Formula; Symmetry; System; Functional; Remark; Result
Li4Ca2MgSi2N6; C2/m; Na on Ca's site; r2SCAN with HSE06 band edges; further charges may be stable; "number of unpaired electrons (q = 0) 1; number of unpaired electrons (q = -1) 0.00"
Y2(CN2)3; R-3c, No. 167; substitutional P impurity at the N site; r2SCAN with HSE06 band edges; further charges may be stable; "number of unpaired electrons (q = +4) 0.00; number of unpaired electrons (q = +2) 0.00; number of unpaired electrons (q = +1) 1; number of unpaired electrons (q = 0) 0.00; number of unpaired electrons (q = -2) 0.00; number of unpaired electrons (q = -4) 0.00"
Y3Au3Sb4; I-43d, No. 220; substitutional Sn impurity at the Sb site; r2SCAN with HSE06 band edges; further charges may be stable; "number of unpaired electrons (q = +2) 1; number of unpaired electrons (q = 0) 1; number of unpaired electrons (q = -1) 0.00"
Mg2CdO3; P-3m1, No. 164; substitutional Fe impurity at the Mg site; r2SCAN with HSE06 band edges; -; "number of unpaired electrons (q = +3) 3; number of unpaired electrons (q = +1) 5; number of unpaired electrons (q = 0) 4"
Ba4RhSbO8; Cmmm, No. 65; substitutional N impurity at the O site, site 8o at 0.25 0 0.26; r2SCAN with HSE06 band edges; -; "number of unpaired electrons (q = +1) 2; number of unpaired electrons (q = 0) 1; number of unpaired electrons (q = -1) 0.00"
Ca6SnO8; Fm-3m, No. 225; substitutional F impurity at the O site, site 24e at 0.22 0 0; r2SCAN with HSE06 band edges; -; "number of unpaired electrons (q = +1) 0.00; number of unpaired electrons (q = 0) 1; number of unpaired electrons (q = -1) 0.00"
α-TeO2; -; substitutional Sb impurity at the Te site; r2SCAN with HSE06 band edges; -; "number of unpaired electrons (q = +1) 0.00; number of unpaired electrons (q = 0) 1; number of unpaired electrons (q = -1) 0.00"
BaZnSnS4; Fdd2, No. 43; substitutional La impurity at the Ba site, site 8a at 0 0 0.0; r2SCAN+rVV10 with HSE06 band edges; -; "number of unpaired electrons (q = +1) 0.00; number of unpaired electrons (q = 0) 1; number of unpaired electrons (q = -1) 0.00"
Mg6SeS5; C2/m, No. 12; substitutional Al impurity at the Mg site, site 8j at 0.24 0.33 0.75; r2SCAN with HSE06 band edges; -; "number of unpaired electrons (q = +1) 0.00; number of unpaired electrons (q = 0) 1; number of unpaired electrons (q = -1) 0.00"
corundum-type Mg4Nb2O9; -; native O interstitial; r2SCAN with HSE06 band edges; -; "number of unpaired electrons (q = +3) 1; number of unpaired electrons (q = +2) 0.00; number of unpaired electrons (q = +1) 1; number of unpaired electrons (q = 0) 0.00; number of unpaired electrons (q = -2) 0.00"
RbYO2; R-3m, No. 166; substitutional Cr impurity at the Y site; r2SCAN with HSE06 band edges; -; "number of unpaired electrons (q = +3) 0.00; number of unpaired electrons (q = +2) 1; number of unpaired electrons (q = +1) 2; number of unpaired electrons (q = 0) 3; number of unpaired electrons (q = -1) 4"
KAgO; I4/mmm; interstitial H; r2SCAN with HSE06 band edges; -; "number of unpaired electrons (q = +1) 0.00; number of unpaired electrons (q = 0) 1; number of unpaired electrons (q = -1) 0.00"
Ba3HfF10; Cmcm; S on F's site, site 8g at 0.16 0.6 0.25; r2SCAN with HSE06 band edges; further charges may be stable; "number of unpaired electrons (q = +3) 0.00; number of unpaired electrons (q = +2) 1; number of unpaired electrons (q = +1) 0.00; number of unpaired electrons (q = 0) 1; number of unpaired electrons (q = -1) 0.00"
monoclinic Ga2S3; Cc, No. 9; Ga-on-S antisite, site 4a at 0.2 0.09 0.63; r2SCAN with HSE06 band edges; further charges may be stable; "number of unpaired electrons (q = +3) 0.00; number of unpaired electrons (q = +1) 0.00; number of unpaired electrons (q = 0) 1; number of unpaired electrons (q = -1) 0.00"
SrCaNF; R3m, No. 160; substitutional La impurity at the Sr site; r2SCAN with HSE06 band edges; further charges may be stable; "number of unpaired electrons (q = +1) 0.00; number of unpaired electrons (q = 0) 1"
Ba3(BO3)P; P6_3/mmc, No. 194; O-on-P antisite; r2SCAN with HSE06 band edges; -; "number of unpaired electrons (q = +1) 0.00; number of unpaired electrons (q = 0) 1; number of unpaired electrons (q = -1) 0.00"